reaction RuCp2* → Ru(Cp)* + (Cp)* on Al-terminated RuAl(100) precovered with 14.9 Al per nm², simulation cell of 1.61 nm² in the surface plane | optB88-vdW//rev-vdW-DF2 (remark: the same calculation in rev-vdW-DF2 missed its lab check on clean surfaces' barriers; the layer is metastable; DFT didn't follow the whole path) | barrier height from the adsorbed reactant to the transition state: 0.09 eV | E_a,app (from the gas-phase reactant): -0.73 eV
amorphous In-Zn oxide (In:Zn = 1:1), O atom (bonded to 3 In and 1 Zn; 3.00 Å from the defect) at an O vacancy (charge 0; the missing O was bonded to 2 In and 2 Zn; nearest metals Zn at 1.7 Å, In at 1.8 Å, In at 2.1 Å, Zn at 2.3 Å and Zn at 3.0 Å) | r2SCAN (remark: such values missed their lab check; a learned potential made the glass) | ¹⁷O quadrupole coupling constant (C_Q): -1.75 MHz | asymmetry η_Q of the quadrupole coupling tensor: 0.29